Simulation summary

- bare Cu(111), reaction RuO4 → RuO3* + O* at a full inhibitor layer of methanesulfonic acid (bound by MeSO3H → CH3SO3* + ½ H2; 5.4 per nm²), less one molecule per cell,, 1.48 nm² cell: r2SCAN+rVV10 (remark: the inhibitors move aside, over an unknown barrier; the reference layer relaxed to a lower form) Bader charge on the reacting Cu atom in the transition state 0.26 e, Bader charge on the reacting Ru atom in the transition state 1.65 e, Bader charge on the reacting O atom in the transition state -1.00 e